Simulation summary

MoMnF6 [P-1]
functional: HSE06 hybrid DFT
largest sphere-integrated Mn moment magnitude: 4.22 μ_B
largest sphere-integrated Mo moment magnitude: 1.10 μ_B

SnTaP3O12 [R3c]
functional: r2SCAN meta-GGA
number of electrons in occupied 3p states per P atom: 1.0
barycentre of the filled part of the P 3p band referenced to the valence band edge Ev: -5.18 eV
number of electrons in occupied 2p states per O atom: 5.0
barycentre of the filled part of the O 2p band referenced to the valence band edge Ev: -2.85 eV

UCaLi2Te4 [P2/m]
functional: r2SCAN+rVV10
electric field gradient (EFG) Vzz at calcium nuclei: 0.43 ×10²¹ V/m²
electric field gradient asymmetry η at the calcium nucleus: 0.34
magnitude of e²qQ/h at the Ca site: 0.427 MHz
highest-frequency Ca NQR line: 0.090 MHz

BiAg4Sr2Sb3 [P-4m2]
functional: r2SCAN+rVV10
imaginary part of the interband dielectric function at 3 eV: 16
imaginary part of the interband dielectric function at 5 eV: 6.0